Calculated properties

Q: What does optB88-vdW//rev-vdW-DF2 give for CH2C(O)CHCC adsorbed on Co(0001) (remark: the same calculation in rev-vdW-DF2 missed its lab check)?
A: The formation energy taking CH₄(g), H₂O(g) and H₂(g) as reference states is 6.10 eV.

Task: estimate the rev-vdW-DF2 result for Al(Me-amd) adsorbed on Al/Ni-terminated NiAl(110) (Me-amd: N,N'-dimethylacetamidinate) (remark: this method missed its lab check).
Answer: formation energy ΔE_f with respect to solid aluminum and gaseous CH₄, NH₃ and H₂ 2.31 eV

Q: What does DFT (r2SCAN) give for a substitutional fluorine impurity (F_O) in amorphous In-Ga-Zn-O of composition In:Ga:Zn = 1:3:2 (mean over sites, Fermi level at the conduction band minimum, against ½F2 and ½O2) (remark: a learned potential made the glass; not checked against measurements)?
A: The formation energy in charge state +1 is -0.47 eV.

Task: estimate the HISS result for a single water molecule incorporated molecularly or as two hydroxyl groups in amorphous indium gallium zinc oxide (In:Ga:Zn = 1:2:1) (at a site beside a void where it rests at charge 0 as two hydroxyls, with O bonded to Zn at 2.02 Å, Ga at 2.05 Å, Ga at 2.05 Å, and O bonded to Zn at 2.03 Å, In at 2.12 Å, Fermi level at the conduction band minimum, against water vapour) (remark: a learned potential made the glass; not checked against measurements, and a related check on crystals missed; without dispersion; one site in one model).
Answer: formation energy in charge state 0 -1.16 eV

Q: What does RPBE//rev-vdW-DF2 give for NH₂NH adsorbed on the Mo (111) facet (remark: the same calculation in rev-vdW-DF2 missed its lab check)?
A: The E_f (vs. NH₃(g), H₂(g)) is 0.72 eV.

Task: estimate the hybrid DFT (HSE06) result for F on O's site in amorphous InGaZnO4 of low density (5.24 g/cm³) (at an O site originally bonded to Ga at 1.87 Å, In at 2.11 Å, In at 2.15 Å, Fermi level at the conduction band minimum, against ½F2 and ½O2) (remark: a learned potential made the glass; not checked against measurements; one site in one model).
Answer: formation energy in charge state +1 -0.45 eV

Q: What does rev-vdW-DF2 give for PF₂ adsorbed on the Al-terminated RuAl(100) surface (remark: this method missed its lab check; some starts fell apart, so it may be short-lived)?
A: The formation energy taking HF(g), PH₃(g) and H₂(g) as reference states is -1.60 eV.

Q: What does RPBE//rev-vdW-DF2 give for AlH on the Al/Ir-terminated (110) surface of IrAl (remark: the same calculation in rev-vdW-DF2 missed its lab check; some starts fell apart, so it may be short-lived)?
A: The reaction energy for formation from Al(s) and H₂(g) is -1.21 eV.

Task: estimate the DFT (r2SCAN) result for a substitutional fluorine impurity (F_O) in an amorphous oxide of Ga and Zn in the atomic ratio 2:1 (at an O site originally bonded to Ga at 1.84 Å, Ga at 1.86 Å, Ga at 1.89 Å, Fermi level at the conduction band minimum, against ½F2 and ½O2) (remark: a learned potential made the glass; not checked against measurements; one site in one model).
Answer: formation energy in charge state +1 0.41 eV

Q: What does rev-vdW-DF2 give for cyclo[CH2CH2CH2CHCH2CH2CHCH] adsorbed on Cu(111) (remark: this method missed its lab check)?
A: The E_f (vs. CH₄(g), H₂(g)) is 7.39 eV.

Task: estimate the rev-vdW-DF2 result for CH₃NH on the Co/Si-terminated (100) surface of CoSi (remark: this method missed its lab check).
Answer: formation energy taking CH₄(g), NH₃(g) and H₂(g) as reference states -0.12 eV

Q: What does r²SCAN+rVV10//rev-vdW-DF2 give for CHCHCHCHC adsorbed on the Si-terminated (101̄1) surface of hexagonal MoSi₂ (remark: the same calculation in rev-vdW-DF2 missed its lab check)?
A: The E_f (vs. CH₄(g), H₂(g)) is 5.59 eV.

Task: estimate the DFT (r2SCAN) result for a substitutional nitrogen impurity (N_O) in amorphous In-Ga-Zn-O of composition In:Ga:Zn = 3:2:1 (at an O site originally bonded to Ga at 1.98 Å, Ga at 2.11 Å, In at 2.12 Å, In at 2.19 Å, Fermi level at the conduction band minimum, against ½N2 and ½O2) (remark: a learned potential made the glass; not checked against measurements, and a related check on crystals missed; one site in one model).
Answer: formation energy in charge state +1 5.82 eV and formation energy in charge state -1 4.08 eV

Q: What does HISS give for a substitutional chlorine impurity (Cl_O) in an amorphous oxide of In and Zn in the atomic ratio 1:3 (at an O site originally bonded to Zn at 1.97 Å, Zn at 1.99 Å, Zn at 2.06 Å, In at 2.22 Å, Fermi level at the conduction band minimum, against ½Cl2 and ½O2) (remark: a learned potential made the glass; not checked against measurements; one site in one model)?
A: The formation energy in charge state +1 is 1.38 eV and the formation energy in charge state -1 is 3.96 eV.

Q: What does optB88-vdW//rev-vdW-DF2 give for CHCHC adsorbed on Al/Sc-terminated Al3Sc(111) (remark: the same calculation in rev-vdW-DF2 missed its lab check)?
A: The E_f (vs. CH₄(g), H₂(g)) is 3.47 eV.

Q: What does DFT (r2SCAN) give for interstitial H near the a-SiO₂/a-InGaZnO₄ interface (6.0 Å into the amorphous InGaZnO4 from interface 2, bonded to 1 O at charge +1, bonded to 1 In + 1 Zn at charge -1, Fermi level at the VBM of amorphous InGaZnO4, against H2 molecules) (remark: one site in one model; not checked against measurements)?
A: The defect formation energy in charge state +1 is -2.29 eV.